Simulation summary

We ran r2SCAN+rVV10 on MoCl5 adsorbed on a full inhibitor layer of trimethoxy(phenyl)silane (bound by SiPh(OMe)3 → SiC9H13O3* + ½ H2; 1.3 per nm²) on W(110) (clean surface) (A = 1.48 nm² per cell) and found that its shortest distance from the molecule's Cl to the surface's W is 2.53 Å, its height of the precursor's Mo above the undisturbed layer's top heavy atom is -1.3 Å and its net Bader charge of the adsorbed molecule is -1.57 e.